{"formula": "Y2Ru3Al", "sg": "P6_3/mmc, no. 194", "xc": "PBEsol", "volume [Å³/atom]": 17}
{"formula": "KNaBa2F6", "sg": "P2_1/m, no. 11", "xc": "r2SCAN", "volume [Å³/atom]": 19}